DFT results

We ran WC on PdTa2O6 (Cmmm) (remark: doubtful: it includes the strain energy of another functional's geometry) and found that its relative energy E_rel (reference: P42/mnm ordering) is 38.85 meV/atom.